Relaxed structures from a DFT study of As on Si's site at the C core of the Frank partial of vacancy type in SiC (P63mc)

They can include metastable forms and reference structures, such as a clean host or a free molecule. Learned potentials proposed many of the starting structures, and made any amorphous part.

The defect in the dipole's cell (AsC360Si359, charge +1), relaxed in r2SCAN:
720
Lattice="15.9459 -19.0004 0.0069 16.0182 19.0004 0.1043 0 0 12.3107" pbc="T T T"
C 15.936 -9.074 0.031
Si 19.472 -8.434 0.049
C 21.252 -8.996 0.051
C 14.197 -6.488 0.052
C 19.481 -6.546 0.073
Si 15.984 -5.931 0.07
Si 21.236 -5.865 0.075
C 16.032 -4.06 0.107
C 21.254 -3.999 0.096
C 10.709 -3.705 0.071
Si 17.797 -3.438 0.112
Si 12.554 -3.344 0.107
C 8.992 2.947 0.103
Si 21.25 3.99 0.148
C 10.693 5.621 0.115
Si 7.112 5.755 0.063
C 16.011 5.93 0.124
C 21.276 5.852 0.107
Si 12.467 6.386 0.119
Si 17.773 6.572 0.116
C 7.126 7.657 0.063
C 12.47 8.258 0.096
C 17.768 8.464 0.091
Si 10.661 8.687 0.086
Si 15.993 9.08 0.091
C 10.663 10.565 0.064
C 17.875 -1.565 0.152
C 12.691 -1.514 0.194
Si 16.137 -0.936 0.164
Si 21.36 -0.914 0.152
C 16.127 0.93 0.196
Si 14.396 1.552 0.21
Si 19.542 1.551 0.224
C 14.296 3.41 0.163
C 19.494 3.422 0.157
Si 10.766 3.782 0.15
Si 16.037 4.058 0.154
Si 10.983 -0.903 0.253
C 11.06 0.898 0.302
C 21.278 0.916 0.306
As 9.2 1.063 0.407
Si 6.335 0.228 1.222
C 4.493 -0.361 1.346
C 25.258 0.461 1.345
C 7.995 -3.326 1.405
C 2.626 -2.902 1.442
Si 4.451 -2.314 1.417
Si 0.785 0.325 1.423
C 16.782 -16.752 1.467
C 18.617 -14.2 1.518
C 13.232 -14.037 1.499
Si 15.03 -13.487 1.512
Si 20.403 -13.516 1.546
C 15.041 -11.569 1.542
C 9.731 -11.097 1.518
Si 13.285 -10.822 1.536
C 7.945 -8.386 1.5
Si 11.514 -8.148 1.539
C 6.163 -5.678 1.476
Si 7.968 -5.236 1.461
Si 24.229 -1.103 1.539
C 30.892 -0.305 1.535
Si 27.185 0.532 1.478
C 6.354 2.286 1.473
Si 2.66 2.879 1.467
C 20.401 -11.588 1.573
Si 18.606 -10.995 1.561
C 18.598 -9.096 1.581
C 13.266 -8.929 1.555
C 23.924 -8.746 1.6
Si 16.83 -8.457 1.577
Si 22.117 -8.304 1.596
C 16.845 -6.568 1.605
C 22.118 -6.437 1.611
C 11.52 -6.264 1.558
Si 18.611 -5.937 1.615
Si 13.342 -5.835 1.594
Si 23.866 -5.71 1.601
C 18.647 -4.064 1.644
C 13.4 -3.984 1.642
C 23.844 -3.89 1.598
Si 20.398 -3.404 1.643
Si 9.813 -3.037 1.618
Si 25.498 -2.976 1.592
C 29.109 -2.932 1.565
C 27.365 2.522 1.561
Si 29.186 3.027 1.574
Si 8.023 3.336 1.644
Si 23.878 3.801 1.577
C 8.027 5.229 1.617
C 23.933 5.648 1.588
Si 25.754 6.004 1.601
Si 9.779 6.108 1.648
Si 20.416 6.508 1.643
C 9.797 7.985 1.628
Si 7.981 8.379 1.605
C 15.124 8.424 1.634
C 20.417 8.391 1.621
Si 23.994 8.722 1.608
Si 13.331 8.946 1.632
Si 18.655 9.077 1.625
C 13.32 10.843 1.608
C 18.641 10.975 1.606
Si 11.511 11.301 1.601
Si 22.201 11.411 1.602
Si 16.857 11.633 1.603
C 11.496 13.215 1.589
C 16.84 13.556 1.582
Si 13.217 14.089 1.58
Si 18.636 14.171 1.575
Si 14.97 16.755 1.553
Si 15.187 -3.42 1.652
C 15.279 -1.555 1.7
C 20.492 -1.544 1.685
Si 13.557 -0.919 1.731
Si 18.734 -0.937 1.696
Si 16.963 1.562 1.734
C 11.68 3.321 1.704
C 16.897 3.438 1.697
C 22.093 3.36 1.691
Si 13.419 3.994 1.698
Si 18.644 4.056 1.692
C 13.373 5.842 1.663
C 18.641 5.932 1.659
Si 15.129 6.539 1.659
C 9.938 -1.198 1.834
C 13.569 0.924 1.757
C 18.698 0.927 1.753
Si 11.841 1.512 1.827
Si 22.169 1.515 1.883
C 8.764 -0.17 2.161
C 7.286 -0.581 2.602
Si 24.479 1.276 2.831
Si 7.168 -2.538 2.9
Si 3.559 0.306 2.919
C 14.04 -16.691 3.003
Si 15.871 -16.097 3.012
C 15.913 -14.172 3.046
Si 12.381 -13.297 3.043
Si 8.847 -7.852 3.04
C 8.833 -5.951 3.018
Si 5.308 -4.957 3.007
C 5.339 -3.01 2.967
C 1.717 -0.325 2.952
C 28.059 -0.269 3.039
C 3.586 2.237 2.996
Si 5.399 2.91 3.026
Si 17.71 -13.555 3.061
C 17.717 -11.637 3.092
C 12.383 -11.383 3.07
Si 15.941 -10.969 3.087
Si 21.262 -10.882 3.121
Si 10.637 -10.569 3.06
C 15.936 -9.074 3.109
C 21.252 -8.996 3.129
C 10.601 -8.676 3.071
Si 14.179 -8.367 3.102
Si 19.473 -8.434 3.127
Si 24.798 -8.039 3.14
C 14.197 -6.488 3.13
C 24.8 -6.169 3.138
Si 15.984 -5.931 3.148
Si 10.663 -5.578 3.098
Si 26.521 -5.267 3.134
Si 22.992 -3.316 3.136
C 26.493 -3.337 3.128
Si 28.157 -2.332 3.099
C 23.156 -1.42 3.111
Si 29.958 0.357 3.071
C 24.698 3.094 3.094
Si 26.543 3.326 3.111
C 5.383 4.871 3.077
C 26.601 5.249 3.135
Si 7.113 5.755 3.145
Si 23.075 6.33 3.139
C 7.126 7.657 3.141
C 23.077 8.205 3.145
C 10.663 10.564 3.142
C 21.303 10.846 3.143
C 15.974 10.982 3.147
Si 14.175 11.554 3.142
Si 19.536 11.584 3.141
C 14.147 13.495 3.122
C 19.525 13.504 3.119
Si 15.927 14.188 3.117
C 15.902 16.118 3.095
Si 17.724 16.75 3.083
C 19.481 -6.547 3.15
Si 21.236 -5.865 3.153
C 16.032 -4.06 3.185
C 21.254 -3.999 3.173
C 10.711 -3.711 3.151
Si 17.797 -3.438 3.19
Si 12.553 -3.342 3.185
C 17.875 -1.565 3.23
Si 16.137 -0.936 3.242
Si 21.36 -0.914 3.23
C 8.987 2.857 3.188
C 14.295 3.409 3.241
C 19.493 3.422 3.235
Si 10.736 3.752 3.232
Si 21.25 3.99 3.225
Si 16.036 4.058 3.232
C 10.689 5.606 3.192
C 16.011 5.93 3.202
C 21.276 5.851 3.184
Si 12.461 6.379 3.197
Si 17.772 6.572 3.194
C 12.469 8.255 3.174
C 17.768 8.464 3.169
Si 10.661 8.686 3.165
Si 21.321 8.955 3.156
Si 15.993 9.079 3.169
C 12.696 -1.514 3.269
Si 10.992 -0.876 3.336
C 16.127 0.929 3.273
Si 14.395 1.551 3.289
Si 19.542 1.551 3.302
C 11.043 0.914 3.376
C 21.277 0.916 3.383
Si 9.229 1.027 3.513
Si 6.341 0.233 4.308
C 4.489 -0.358 4.422
C 25.258 0.461 4.423
C 16.782 -16.753 4.544
Si 7.969 -5.23 4.54
C 7.997 -3.319 4.483
C 2.626 -2.902 4.521
Si 4.451 -2.31 4.496
Si 0.785 0.325 4.501
Si 2.66 2.879 4.545
C 18.617 -14.2 4.595
C 13.232 -14.037 4.577
Si 15.03 -13.487 4.589
Si 20.403 -13.517 4.624
C 15.042 -11.569 4.62
C 9.731 -11.097 4.596
Si 18.606 -10.996 4.638
Si 13.285 -10.822 4.614
C 13.266 -8.93 4.633
C 7.945 -8.386 4.579
Si 11.515 -8.149 4.617
C 11.521 -6.265 4.636
C 6.164 -5.676 4.553
C 29.109 -2.932 4.643
Si 24.229 -1.103 4.617
C 30.892 -0.305 4.613
Si 27.185 0.532 4.555
C 6.347 2.284 4.554
C 27.365 2.522 4.639
Si 14.97 16.755 4.631
C 20.401 -11.589 4.65
C 18.598 -9.096 4.659
C 23.925 -8.747 4.678
Si 16.83 -8.457 4.655
Si 22.118 -8.305 4.673
C 16.845 -6.568 4.683
C 22.118 -6.437 4.688
Si 18.611 -5.937 4.693
Si 13.341 -5.834 4.672
Si 23.866 -5.71 4.678
C 18.647 -4.064 4.722
C 13.399 -3.984 4.719
C 23.844 -3.89 4.676
Si 15.186 -3.42 4.73
Si 20.398 -3.404 4.721
Si 9.816 -3.017 4.693
Si 25.498 -2.976 4.67
Si 29.186 3.027 4.651
Si 8.033 3.31 4.707
Si 23.878 3.801 4.655
C 8.029 5.216 4.692
C 23.933 5.648 4.666
C 13.372 5.841 4.74
C 18.641 5.931 4.736
Si 25.754 6.004 4.678
Si 9.777 6.101 4.724
Si 15.128 6.538 4.736
Si 20.416 6.508 4.721
C 9.797 7.981 4.705
Si 7.982 8.377 4.682
C 15.123 8.423 4.712
C 20.417 8.391 4.699
Si 23.994 8.723 4.686
Si 13.331 8.944 4.709
Si 18.655 9.077 4.703
C 13.319 10.842 4.685
C 18.641 10.976 4.684
Si 11.511 11.301 4.679
Si 22.201 11.413 4.68
Si 16.857 11.633 4.681
C 11.496 13.215 4.666
C 16.84 13.556 4.66
Si 13.217 14.089 4.658
Si 18.636 14.172 4.653
C 15.28 -1.555 4.779
C 20.492 -1.544 4.763
Si 13.556 -0.917 4.808
Si 18.734 -0.937 4.773
C 13.57 0.925 4.837
C 18.697 0.927 4.831
Si 16.962 1.562 4.812
C 11.68 3.32 4.781
C 16.896 3.438 4.775
C 22.093 3.36 4.768
Si 13.413 3.992 4.775
Si 18.644 4.056 4.77
C 9.952 -1.183 4.893
Si 11.834 1.507 4.891
Si 22.168 1.514 4.961
C 8.763 -0.075 5.133
C 7.283 -0.56 5.684
Si 24.479 1.276 5.909
C 5.344 -3.003 6.044
Si 7.177 -2.514 5.977
C 1.716 -0.324 6.03
Si 3.559 0.306 5.995
C 14.04 -16.691 6.081
Si 15.871 -16.097 6.09
C 15.913 -14.172 6.123
Si 17.71 -13.555 6.138
Si 12.381 -13.297 6.121
C 12.383 -11.383 6.148
Si 10.637 -10.569 6.138
C 10.6 -8.676 6.149
Si 8.847 -7.851 6.118
C 8.833 -5.949 6.096
Si 5.311 -4.95 6.085
C 28.059 -0.269 6.117
Si 29.958 0.357 6.149
C 3.584 2.237 6.075
Si 5.398 2.91 6.102
C 17.717 -11.637 6.17
Si 15.941 -10.969 6.164
Si 21.263 -10.884 6.198
C 15.936 -9.074 6.187
C 21.252 -8.997 6.207
Si 14.179 -8.367 6.179
Si 19.473 -8.434 6.204
Si 24.799 -8.039 6.218
C 14.197 -6.488 6.208
C 19.481 -6.547 6.228
C 24.8 -6.169 6.216
Si 15.983 -5.931 6.225
Si 21.236 -5.865 6.231
Si 10.662 -5.574 6.175
Si 26.521 -5.267 6.212
C 10.709 -3.708 6.226
Si 22.992 -3.316 6.214
C 26.493 -3.337 6.205
Si 28.157 -2.332 6.177
C 23.156 -1.42 6.188
C 24.698 3.094 6.172
Si 26.543 3.326 6.188
C 5.382 4.871 6.154
C 26.601 5.249 6.213
Si 7.115 5.749 6.218
Si 23.075 6.33 6.217
C 7.127 7.654 6.217
C 23.077 8.205 6.223
C 17.768 8.463 6.246
Si 10.661 8.684 6.241
Si 21.321 8.955 6.234
Si 15.992 9.079 6.246
C 10.663 10.563 6.22
C 21.303 10.847 6.221
C 15.974 10.982 6.224
Si 14.175 11.554 6.22
Si 19.537 11.585 6.219
C 14.147 13.495 6.2
C 19.528 13.507 6.196
Si 15.927 14.188 6.195
C 15.902 16.118 6.172
Si 17.724 16.75 6.161
C 16.032 -4.06 6.263
C 21.254 -3.999 6.251
Si 17.797 -3.438 6.268
Si 12.551 -3.339 6.262
C 17.875 -1.565 6.308
C 12.693 -1.512 6.347
Si 16.137 -0.936 6.32
Si 21.36 -0.914 6.308
C 8.989 2.862 6.268
C 14.294 3.409 6.319
C 19.493 3.422 6.313
Si 10.735 3.749 6.308
Si 21.25 3.99 6.303
Si 16.035 4.057 6.309
C 10.689 5.605 6.27
C 16.011 5.93 6.279
C 21.276 5.851 6.262
Si 12.46 6.378 6.274
Si 17.772 6.572 6.271
C 12.469 8.254 6.252
Si 10.985 -0.874 6.401
C 16.127 0.929 6.351
Si 14.394 1.551 6.365
Si 19.541 1.551 6.38
C 11.042 0.916 6.452
C 21.277 0.916 6.461
Si 9.223 1.024 6.556
Si 6.345 0.233 7.378
C 4.489 -0.357 7.499
C 25.258 0.461 7.501
C 16.781 -16.753 7.623
C 6.165 -5.674 7.631
Si 7.969 -5.227 7.616
C 7.998 -3.317 7.56
C 2.626 -2.901 7.598
Si 4.452 -2.308 7.571
Si 0.785 0.324 7.579
Si 27.185 0.532 7.633
C 6.347 2.286 7.631
Si 2.66 2.879 7.622
C 18.617 -14.2 7.673
C 13.232 -14.037 7.655
Si 15.03 -13.487 7.667
Si 20.403 -13.516 7.7
C 15.041 -11.569 7.697
C 20.401 -11.588 7.728
C 9.731 -11.097 7.673
Si 18.606 -10.995 7.716
Si 13.285 -10.822 7.691
C 18.598 -9.096 7.736
C 13.266 -8.929 7.711
Si 16.83 -8.457 7.733
C 7.945 -8.386 7.656
Si 11.514 -8.147 7.695
C 11.52 -6.263 7.714
Si 13.341 -5.833 7.749
Si 25.498 -2.976 7.747
C 29.109 -2.933 7.721
Si 24.229 -1.103 7.694
C 30.891 -0.306 7.691
C 27.365 2.522 7.717
Si 29.186 3.027 7.729
Si 23.878 3.801 7.732
C 23.933 5.648 7.743
C 11.496 13.215 7.744
C 16.841 13.556 7.737
Si 13.217 14.089 7.735
Si 18.637 14.173 7.73
Si 14.97 16.755 7.708
C 23.925 -8.747 7.755
Si 22.118 -8.305 7.751
C 16.845 -6.568 7.761
C 22.118 -6.437 7.766
Si 18.611 -5.937 7.77
Si 23.866 -5.71 7.756
C 18.647 -4.064 7.8
C 13.398 -3.982 7.797
C 23.844 -3.89 7.753
Si 15.185 -3.419 7.808
Si 20.398 -3.404 7.798
Si 9.815 -3.014 7.767
C 20.492 -1.544 7.84
Si 8.032 3.313 7.775
C 22.093 3.36 7.846
Si 18.644 4.056 7.847
C 8.028 5.219 7.77
C 13.373 5.841 7.818
C 18.641 5.932 7.814
Si 25.754 6.004 7.756
Si 9.777 6.101 7.799
Si 15.128 6.538 7.813
Si 20.416 6.508 7.799
C 9.797 7.982 7.782
Si 7.982 8.377 7.758
C 15.124 8.423 7.79
C 20.417 8.391 7.777
Si 23.994 8.723 7.763
Si 13.331 8.944 7.786
Si 18.656 9.077 7.78
C 13.319 10.842 7.762
C 18.641 10.976 7.761
Si 11.511 11.3 7.756
Si 22.202 11.414 7.757
Si 16.858 11.634 7.759
C 15.279 -1.554 7.857
Si 13.555 -0.917 7.883
Si 18.734 -0.937 7.851
C 13.569 0.926 7.915
C 18.697 0.927 7.909
Si 16.962 1.562 7.889
C 11.68 3.321 7.86
C 16.897 3.438 7.852
Si 13.414 3.992 7.852
C 9.949 -1.181 7.968
Si 11.833 1.508 7.961
Si 22.169 1.514 8.039
C 8.762 -0.073 8.197
C 7.279 -0.558 8.763
Si 24.479 1.276 8.987
C 5.344 -3.004 9.121
Si 7.176 -2.515 9.052
C 1.716 -0.324 9.108
Si 3.559 0.306 9.07
C 14.04 -16.691 9.159
Si 15.871 -16.097 9.167
C 15.913 -14.172 9.201
Si 17.71 -13.555 9.216
Si 12.381 -13.297 9.198
C 17.717 -11.637 9.248
C 12.383 -11.383 9.226
Si 15.941 -10.969 9.242
Si 10.637 -10.569 9.215
C 10.6 -8.676 9.226
Si 8.847 -7.851 9.195
C 8.833 -5.949 9.173
Si 5.311 -4.951 9.162
C 28.059 -0.269 9.194
Si 29.958 0.357 9.227
C 3.585 2.237 9.153
Si 5.397 2.912 9.176
C 24.698 3.094 9.25
C 5.382 4.872 9.232
Si 17.724 16.75 9.238
Si 21.262 -10.882 9.275
C 15.936 -9.073 9.264
C 21.252 -8.996 9.284
Si 14.179 -8.366 9.257
Si 19.473 -8.434 9.282
Si 24.798 -8.039 9.295
C 14.197 -6.488 9.285
C 19.481 -6.547 9.306
C 24.8 -6.169 9.294
Si 15.983 -5.931 9.303
Si 21.236 -5.865 9.308
Si 10.661 -5.573 9.252
Si 26.521 -5.267 9.289
C 16.032 -4.059 9.34
C 21.254 -3.999 9.329
C 10.708 -3.703 9.305
Si 17.797 -3.438 9.345
Si 12.551 -3.338 9.34
Si 22.992 -3.316 9.292
C 26.493 -3.337 9.283
Si 28.157 -2.332 9.255
C 23.156 -1.42 9.266
C 8.989 2.87 9.343
Si 26.543 3.326 9.266
C 26.601 5.249 9.29
C 10.69 5.607 9.348
Si 7.112 5.755 9.291
C 21.276 5.851 9.34
Si 23.075 6.33 9.294
Si 17.773 6.572 9.349
C 7.126 7.657 9.295
C 23.077 8.205 9.301
C 12.469 8.255 9.33
C 17.768 8.464 9.324
Si 10.661 8.686 9.318
Si 21.321 8.956 9.311
Si 15.993 9.08 9.323
C 10.663 10.564 9.297
C 21.303 10.847 9.298
C 15.974 10.982 9.302
Si 14.175 11.554 9.297
Si 19.537 11.585 9.296
C 14.147 13.495 9.277
C 19.528 13.507 9.274
Si 15.927 14.188 9.272
C 15.902 16.118 9.25
C 17.874 -1.565 9.386
C 12.691 -1.511 9.425
Si 16.136 -0.936 9.397
Si 21.36 -0.914 9.385
C 16.126 0.929 9.43
Si 14.394 1.551 9.441
C 14.296 3.409 9.396
C 19.493 3.422 9.39
Si 10.737 3.754 9.382
Si 21.25 3.99 9.38
Si 16.037 4.058 9.387
C 16.011 5.93 9.357
Si 12.461 6.38 9.351
Si 10.984 -0.874 9.472
C 11.04 0.917 9.528
C 21.277 0.916 9.539
Si 19.542 1.551 9.457
Si 9.225 1.036 9.599
Si 6.338 0.23 10.449
C 7.997 -3.32 10.637
Si 4.452 -2.31 10.648
C 4.489 -0.358 10.576
C 25.258 0.461 10.578
C 16.782 -16.752 10.7
C 13.232 -14.037 10.732
Si 15.03 -13.487 10.745
C 7.945 -8.386 10.733
C 6.164 -5.675 10.708
Si 7.969 -5.23 10.693
C 2.626 -2.902 10.675
Si 0.786 0.325 10.656
Si 27.185 0.532 10.711
C 6.349 2.288 10.709
Si 2.66 2.879 10.7
C 18.617 -14.2 10.751
Si 20.402 -13.516 10.778
C 15.041 -11.569 10.775
C 20.401 -11.588 10.806
C 9.731 -11.097 10.751
Si 18.606 -10.995 10.794
Si 13.285 -10.822 10.769
C 18.598 -9.096 10.814
C 13.266 -8.929 10.788
C 23.924 -8.746 10.833
Si 16.83 -8.457 10.81
Si 22.117 -8.304 10.828
Si 11.514 -8.148 10.772
C 16.845 -6.568 10.838
C 22.118 -6.437 10.844
C 11.52 -6.263 10.791
Si 18.611 -5.937 10.848
Si 13.341 -5.834 10.826
Si 23.866 -5.71 10.833
C 23.844 -3.89 10.831
Si 9.813 -3.017 10.846
Si 25.498 -2.976 10.825
C 29.109 -2.932 10.798
Si 24.229 -1.103 10.772
C 30.892 -0.305 10.769
C 27.365 2.522 10.794
Si 29.186 3.027 10.807
Si 8.019 3.331 10.831
Si 23.878 3.801 10.81
C 8.027 5.228 10.847
C 23.933 5.648 10.821
Si 25.754 6.004 10.834
Si 7.981 8.379 10.836
Si 23.994 8.723 10.841
C 13.319 10.843 10.84
C 18.641 10.976 10.839
Si 11.511 11.301 10.834
Si 22.201 11.413 10.834
Si 16.858 11.633 10.836
C 11.496 13.215 10.822
C 16.84 13.556 10.815
Si 13.217 14.089 10.813
Si 18.636 14.172 10.808
Si 14.97 16.755 10.786
C 18.647 -4.064 10.877
C 13.399 -3.983 10.874
Si 15.186 -3.42 10.885
Si 20.398 -3.404 10.876
C 15.277 -1.554 10.935
C 20.492 -1.544 10.918
Si 18.734 -0.937 10.929
C 11.683 3.322 10.937
C 16.897 3.439 10.93
C 22.093 3.36 10.924
Si 13.42 3.994 10.929
Si 18.644 4.056 10.925
C 13.373 5.843 10.896
C 18.641 5.932 10.891
Si 9.779 6.108 10.875
Si 15.13 6.539 10.891
Si 20.416 6.508 10.876
C 9.797 7.985 10.86
C 15.124 8.424 10.867
C 20.417 8.391 10.854
Si 13.331 8.946 10.863
Si 18.656 9.077 10.858
Si 13.553 -0.919 10.96
C 13.567 0.924 10.995
C 18.698 0.927 10.986
Si 11.838 1.511 11.026
Si 16.963 1.562 10.967
C 9.944 -1.174 11.051
Si 22.169 1.515 11.116
C 8.748 -0.095 11.247
C 7.276 -0.573 11.832
Si 7.173 -2.527 12.13
Si 3.561 0.306 12.149
Si 24.479 1.276 12.064
C 14.04 -16.691 12.236
Si 15.871 -16.097 12.245
Si 5.309 -4.954 12.239
C 5.342 -3.007 12.199
C 1.718 -0.324 12.186
C 3.587 2.237 12.231
C 15.913 -14.172 12.279
Si 17.71 -13.555 12.294
Si 12.381 -13.297 12.276
C 17.717 -11.637 12.325
C 12.383 -11.383 12.303
Si 15.941 -10.969 12.319
Si 10.637 -10.569 12.293
C 10.6 -8.676 12.304
Si 14.179 -8.367 12.334
Si 8.847 -7.852 12.272
C 8.834 -5.95 12.25
Si 10.662 -5.576 12.329
Si 28.158 -2.332 12.332
C 23.156 -1.42 12.344
C 28.059 -0.269 12.272
Si 29.958 0.357 12.305
Si 5.398 2.913 12.255
C 24.698 3.094 12.327
Si 26.543 3.326 12.344
C 5.383 4.872 12.311
C 15.902 16.118 12.328
Si 17.724 16.75 12.316
Si 21.262 -10.882 12.353
Si 24.798 -8.038 12.373
C 24.8 -6.169 12.371
Si 26.521 -5.266 12.367
Si 22.992 -3.316 12.369
C 26.493 -3.337 12.361
C 26.601 5.249 12.368
Si 23.075 6.33 12.372
C 23.077 8.205 12.378
Si 21.321 8.955 12.388
C 21.303 10.846 12.376
C 15.974 10.982 12.379
Si 14.175 11.554 12.375
Si 19.537 11.584 12.374
C 14.147 13.495 12.355
C 19.526 13.505 12.352
Si 15.927 14.188 12.35
